MgSn₂O₃ (Pmmn, orthorhombic), nanosheet, 1 monolayer by r2SCAN+rVV10 → electron affinity 2.65 eV
GaSe, point defect As_Se in a sheet, substituted fraction x = 1/18 by PBEsol → electron affinity 5.47 eV
Ruddlesden–Popper NaLaTiO₄(100) slab, 9.4 Å slab by HSE12s → electron affinity 1.28 eV
Zr₂N₂Se(101̄1) slab (P6₃/mmc, hexagonal), 12.2 Å slab by PBEsol → electron affinity 4.47 eV